Calculated properties

Task: estimate the GGA-PBE result for YMo4N5 in P4/mmm.
Answer: electronic density of states near the Fermi level (within about 0.4 eV) 0.608 states/eV per atom

Q: What does GGA-PBEsol give for Al2 In1 O6 Sc1 in R3, No. 146?
A: The bulk elastic modulus is 186 GPa.

Q: What does LDA give for a (001) slab of MgO (magnesium monoxide) (ca. 8 Å thick, outermost oxygen exchanged for selenium)?
A: The ⟨dNN⟩ is 2.348 angstrom, the height difference Δz between the highest and lowest atoms is 10.64 angstrom and the substituent–host NN distance in the slab is 2.711 angstrom.

Q: What does PBE+D3(BJ) give for a sheet of TaSSe in P21/m (3 layers)?
A: The ⟨dNN⟩ is 2.503 angstrom, the height difference Δz between the highest and lowest atoms is 15.76 angstrom and the mean spacing of neighbouring layers is 6.191 angstrom.